formula	symmetry	theory	result
YZrSi	P4/nmm	r2SCAN	average Y Bader charge 1.59 e; average Zr Bader charge 0.64 e; average Si Bader charge -2.22 e
Co4Pt	I4/m	r2SCAN	average Co Bader charge 0.23 e; average Pt Bader charge -0.93 e
Ru6Al5As	Immm	r2SCAN	average Ru Bader charge -1.72 e; average Al Bader charge 2.08 e; average As Bader charge -0.06 e
Ba3CuPaS6	Cc	r²SCAN+rVV10	average Ba Bader charge 1.49 e; average Cu Bader charge 0.46 e; average Pa Bader charge 2.29 e; average S Bader charge -1.20 e
Fr5AgBi2	R-3m	r²SCAN+rVV10	average Fr Bader charge 0.63 e; average Ag Bader charge -0.46 e; average Bi Bader charge -1.35 e
V4Mo3Cr2	C2/m	r2SCAN	average V Bader charge 0.53 e; average Mo Bader charge -0.60 e; average Cr Bader charge -0.16 e
MnCuZnGa	Pmmm	r2SCAN	average Mn Bader charge 0.49 e; average Cu Bader charge -0.29 e; average Zn Bader charge -0.02 e; average Ga Bader charge -0.18 e
RhCuZn6	Pmm2	r2SCAN	average Rh Bader charge -0.78 e; average Cu Bader charge -0.21 e; average Zn Bader charge 0.16 e